Calculated properties

Formula & Space group & System & Theory & Remark & Result \\
\hline
lead uranate & Pbcm, No. 57 & U_Pb defect & r2SCAN with HSE06 band edges & further charges may be stable & emission width at 300 K (electron capture at charge +3) 0.46 eV \\
La3P2Te(10-12) & P-3m1, No. 164 & La termination above LaP2Te & r2SCAN+rVV10 & - & work function 2.89 eV \\
IGZO & P2/m, No. 10 & nearest-neighbor Mg_Zn–V_In pair, ordered mixed crystal & PBE0 & Mg_Zn–v_In(-2) can rearrange into a lower defect; Mg_Zn–v_In can rearrange into a lower defect & binding energy (positive if they attract) (Mg_Zn(0) + v_In(-2) → Mg_Zn–v_In(-2)) 0.03 eV \\
CSc3(10-11) & R-3m, No. 166 & a half layer of Sc termination above Sc and C & r²SCAN & - & surface energy 1.40 J/m2 \\